Computed values

Mg_Si-Cu_i in α-quartz silicon(IV) oxide (charge +2, spin 3/2, about C1 symmetry, nucleus: O with 1 Si at 1.68 Å and 1 Mg at 1.93 Å, 3.18 Å from the atom with the most spin) was studied in PBEsol on HSE06 geometries, where its Fermi contact hyperfine coupling a_iso of ¹⁷O equals -6.55 MHz, its A_dip(¹⁷O) (A∥ = A_iso + 2A_dip) equals -30.5 MHz, its C_Q(¹⁷O) equals -9.46 MHz and its net unpaired spin inside the atomic Voronoi polyhedron equals 0.620 electrons.
Within r2SCAN ΔSCF on r2SCAN+rVV10 geometries, a C atom (bonded to 3 H and Pt, and to Hf of the surface) of intact adsorbed Pt(MeCp)Me3 on bare monoclinic HfO2(-111) (coverage 0.76 per nm²) (remark: its lab check passed, but had no case like this) is found to have a BE(C 1s) relative to E_vac of the surface prior to adsorption (single-line experimental calibration) of 289.45 eV.
Within rev-vdW-DF2, the dissociation of adsorbed CH3 into adsorbed CH2 and H on the C-covered, Al-terminated Al3Ti(110) surface (12.1 C nm⁻²) (in-plane cell area 1.4 nm²) (remark: the layer has a lower arrangement that the search missed; the surface itself rearranges; counts from the reactant's rearranged layer; the search may have missed a lower arrangement of the layer; may include a further rebuilding of the surface) is found to have a TS C···H distance (bond cleavage) of 1.68 Å, a transition-state imaginary-mode wavenumber with immobile slab atoms, sign dropped of 1221 1/cm and a zero-point energy correction to the forward activation energy of -0.12 eV.
I trapped at a vacancy of Si in NiSi (Pnma) (I next to 6 Ni and 3 Si) was studied in PBEsol on rescaled r2SCAN geometries (remark: not checked against measurements; the lowest interstitial has a host atom off its site, which may take a high barrier to reach; the small cell strains the interstitial, raising its energy), where its binding energy of interstitial iodine to the vacancy excluding ZPE (positive for attraction) equals 4.58 eV and its trapping energy of interstitial iodine at the vacancy (positive if trapping is favourable, including r2SCAN zero-point energy) equals 4.58 eV.
An O atom (neighbours Ga at 1.83 Å (which has 4 O), Ga at 1.89 Å (4 O), In at 2.25 Å (6 O)) in amorphous In-Ga-Zn oxide (In:Ga:Zn = 1:3:6) (defect-free, quenched sample 5, 1 eV broadening, energy scale calibrated to ZnO's measured peak) was studied in LAK with a full core hole on r2SCAN geometries (remark: not checked against measurements; a learned potential made the glass), where its O K-edge XAS peak cross-section (1st of 2 peaks) equals 1.20 Mb and its oxygen K-edge photoabsorption cross section at peak 2 of 2 equals 0.36 Mb.
Within rev-vdW-DF2, the band of the antisymmetric Ge-H stretch of GeH3 bonded to Ir (one mode per cell) at the reacting site after the step GeH4 → GeH3* + H* on Ir(111) with no preadsorbed species (in-plane cell area of 1.0 nm²) (remark: such values missed their lab check in r2SCAN+rVV10; the product may have lower forms) is found to have an ω_harm of 2033 1/cm.
Within HSE06 ΔSCF, a Hf atom (bonded to 6 O at 2.02 to 2.24 Å; 2.1 Å from the defect's centre; 4.0 Å into the monoclinic HfO2 from the interface) at an O vacancy (charge -1; spin moment 1 μB; 2.5 Å into the monoclinic HfO2 from the interface) in a stack of interface model of monoclinic HfO2(001) on a-SiO2 (remark: atoms' shifts narrowly missed their lab check; one small model of the interface; the mean of any spin-split line; includes a move of the unpaired electrons, which photoemission may not show; the frozen core made Hf's shifts 21% too large in test molecules) is found to have a Hf 4f CLS vs. the average BE in the defect-free m-HfO2 interior of -1.72 eV.
Within ωB97M-V/C-PCM//B3LYP-D4, the reaction between H2O and Al(OH)2(OAlCl2(H2O))(H2O) in water yielding AlCl2(OH)(H2O) and Al(OH)3(H2O) (1 mol dm⁻³ in pure water, undissociated forms, no explicit solvent) (remark: checked against only a few measurements) is found to have a free-energy change ΔG from reactants to products at 25 °C of 46.5 kJ/mol.